Computed values

formula  space group  system  theory  volume per atom [Å³/atom]
La₂Ag₂O₅  No. 12  -  HSE06  15.2
AuCuSc2O4  P-6m2  at 4 GPa  r2SCAN  12.9
ordered Cd₀.₂Hg₀.₈Te  No. 82  -  Stillinger-Weber (force field)  33.8
Ba2Cu2STeSe  Cm  -1% biaxial strain in the (001) plane  r²SCAN+D3(BJ)-ATM  25.4
Sn₂Pb₃Si₃  No. 35  ε_biax = +0.5% in the (001) plane  vdW-DF-cx  31.7
Sc₂ZnGa  No. 225  -  OFR2  18.1
MgZrZnSn  No. 47  -  r²SCAN+D3(BJ)-ATM  19.3
AuPt₂Zn  No. 119  -  PBEsol  15.2